Computed values

Formula	Space group	Functional	Result	measured
Bi2 Fe1 O8 Rh1	Cmmm, No. 65	SevenNet-l3i5 (machine-learned potential)	GH 57.70 GPa; modulus of elasticity (Hill average) 152.9 GPa; νH 0.325; vL (polycrystal) 5.432 km/s; S-wave velocity of the polycrystalline material 2.767 km/s; elastic Debye temperature θD 393.2 K	-
Al2 Au3 La1	P6/mmm, No. 191	PET-MAD-S 1.6 (machine-learned potential)	GH 37.65 GPa; modulus of elasticity (Hill average) 99.42 GPa; elastic modulus C11 118.8 GPa; elastic modulus C12 51.71 GPa; elastic modulus C13 93.77 GPa; elastic modulus C33 183.6 GPa	-
silver hexafluoroantimonate (AgSbF₆)	Fm3̄m, No. 225	SevenNet-l3i5 (machine-learned potential)	GH 4.54 GPa; modulus of elasticity (Hill average) 12.55 GPa; elastic modulus C11 30.47 GPa; elastic modulus C12 11.61 GPa; elastic modulus C44 2.65 GPa; νH 0.383	-
As1 C2 In1 V4	P6̄m2, No. 187	PET-OMat-S (machine-learned potential)	GH 106.3 GPa; modulus of elasticity (Hill average) 261.3 GPa; elastic modulus C11 283.9 GPa; elastic modulus C12 88.04 GPa; elastic modulus C13 101.7 GPa; elastic modulus C33 296.0 GPa	-
LiGeBiSe3	P3m1	LDA	GH 28.04 GPa; modulus of elasticity (Hill average) 70.68 GPa; elastic modulus C11 95.99 GPa; elastic modulus C12 30.27 GPa; elastic modulus C13 30.81 GPa	-
ordered YAs₀.₅Sb₀.₅	P3̄m1, No. 164	PET-MAD-S 1.6 (machine-learned potential)	GH 45.91 GPa; modulus of elasticity (Hill average) 111.8 GPa; highest Γ-point phonon frequency of the simulation cell 218.4 cm-1; energy relative to the P63/mmc ordering 33.85 meV per atom; νH 0.217; vL (polycrystal) 4.756 km/s	-
Ba1 Gd2 Se3	C2/m, No. 12	MACE-MPA-0 (machine-learned potential)	GH 32.22 GPa; modulus of elasticity (Hill average) 81.47 GPa; νH 0.264; vL (polycrystal) 3.872 km/s; S-wave velocity of the polycrystalline material 2.191 km/s; elastic Debye temperature θD 237.8 K	-
Hf6ZnAl5	Cmmm	PET-OMat-S (machine-learned potential)	GH 48.30 GPa; modulus of elasticity (Hill average) 125.2 GPa; νH 0.296; vL (polycrystal) 4.209 km/s; S-wave velocity of the polycrystalline material 2.266 km/s; elastic Debye temperature θD 283.8 K	-
Fe1 O6 Sr2 Y1	Fm3̄m, No. 225	HSE	GH 71.83 GPa; modulus of elasticity (Hill average) 186.0 GPa; elastic modulus C11 298.0 GPa; elastic modulus C12 77.70 GPa; elastic modulus C44 53.60 GPa; maximum spin magnetic moment on a single atom 2.832 μ_B	-
Co2 Y1 Zn1	Pmma, No. 51	SevenNet-0 (machine-learned potential)	GH 26.59 GPa; modulus of elasticity (Hill average) 71.55 GPa; νH 0.345; vL (polycrystal) 3.995 km/s; S-wave velocity of the polycrystalline material 1.941 km/s; elastic Debye temperature θD 257.6 K	-
Bi1 H1 In1 Tl1	P3m1, No. 156	rev-vdW-DF2	GH 15.95 GPa; modulus of elasticity (Hill average) 39.45 GPa; elastic modulus C11 63.44 GPa; elastic modulus C12 22.35 GPa; elastic modulus C13 16.27 GPa	-
TaV3Cu2	C2/m	PET-OMAD-S (machine-learned potential)	GH 51.34 GPa; modulus of elasticity (Hill average) 139.9 GPa; highest Γ-point phonon frequency of the simulation cell 296.5 cm-1; energy relative to the Amm2 ordering -1.954 meV per atom; νH 0.362; vL (polycrystal) 4.967 km/s	-
Cd1 Pb3 Se4	P4/mmm, No. 123	GGA-PBEsol	GH 28.02 GPa; modulus of elasticity (Hill average) 71.81 GPa; elastic modulus C11 90.69 GPa; elastic modulus C12 55.69 GPa; elastic modulus C13 17.35 GPa; elastic modulus C33 130.5 GPa	-
Cu1 Ga1 Si1 Te4	I4̄, No. 82	MACE-MPA-0 (machine-learned potential)	GH 17.61 GPa; modulus of elasticity (Hill average) 44.71 GPa; elastic modulus C11 47.18 GPa; elastic modulus C12 19.91 GPa; elastic modulus C13 27.48 GPa; elastic modulus C33 48.68 GPa	-
TaZnAl2	P4/mmm	SevenNet-l3i5 (machine-learned potential)	GH 38.09 GPa; modulus of elasticity (Hill average) 103.7 GPa; energy relative to the I4/mmm phase -32.84 meV per atom; νH 0.362; vL (polycrystal) 4.682 km/s; S-wave velocity of the polycrystalline material 2.180 km/s	-
Hf1 S6 Sn2	C2/m, No. 12	MACE-MPA-0+D3(BJ) (machine-learned potential)	GH 25.33 GPa; modulus of elasticity (Hill average) 64.17 GPa; νH 0.267	-
Cr1 N3 Nb2	I4/mmm, No. 139	PET-OMat-S (machine-learned potential)	GH 110.3 GPa; modulus of elasticity (Hill average) 291.2 GPa; elastic modulus C11 422.8 GPa; elastic modulus C12 268.2 GPa; elastic modulus C13 145.1 GPa; elastic modulus C33 473.2 GPa	-
Ce2 Co2 Ge1 H2 Pb1	P4mm, No. 99	SevenNet-l3i5 (machine-learned potential)	GH 17.01 GPa; modulus of elasticity (Hill average) 47.17 GPa; elastic modulus C11 116.7 GPa; elastic modulus C12 66.10 GPa; elastic modulus C13 59.68 GPa; elastic modulus C33 65.34 GPa	-
RhNiCu5	Cm	PET-OMat-S (machine-learned potential)	GH 55.88 GPa; modulus of elasticity (Hill average) 150.7 GPa; νH 0.348; vL (polycrystal) 5.041 km/s; S-wave velocity of the polycrystalline material 2.433 km/s; elastic Debye temperature θD 355.2 K	-
potassium hexafluoropalladate(IV) (K₂PdF₆)	Fm3̄m, No. 225	r²SCAN	GH 11.77 GPa; modulus of elasticity (Hill average) 30.42 GPa; elastic modulus C11 39.21 GPa; elastic modulus C12 16.96 GPa; elastic modulus C44 12.22 GPa	-
copper aluminum ditelluride (CuAlTe₂)	Pmn2₁, No. 31	SevenNet-0 (machine-learned potential)	GH 15.61 GPa; modulus of elasticity (Hill average) 42.27 GPa; νH 0.354; vL (polycrystal) 3.676 km/s; S-wave velocity of the polycrystalline material 1.749 km/s; elastic Debye temperature θD 192.6 K	CuAlTe2 (chalcopyrite, I-42d): Debye temperature 303 K
In8P7Sb	P-4m2	GFN1-xTB (tight binding)	GH 21.31 GPa; modulus of elasticity (Hill average) 57.62 GPa; elastic modulus C11 96.75 GPa; elastic modulus C12 42.58 GPa; elastic modulus C13 55.19 GPa; elastic modulus C33 85.39 GPa	-
Cr1 F6 Rh1	P3̄1c, No. 163	MACE-MPA-0 (machine-learned potential)	GH 42.85 GPa; modulus of elasticity (Hill average) 102.9 GPa; elastic modulus C11 98.90 GPa; elastic modulus C12 27.98 GPa; elastic modulus C13 38.89 GPa; elastic modulus C33 109.0 GPa	-
Fe3 Ni6 Pd1 Pt2	Pmm2, No. 25	SevenNet-0 (machine-learned potential)	GH 48.72 GPa; modulus of elasticity (Hill average) 132.4 GPa; νH 0.358; vL (polycrystal) 4.388 km/s; S-wave velocity of the polycrystalline material 2.061 km/s; elastic Debye temperature θD 299.5 K	-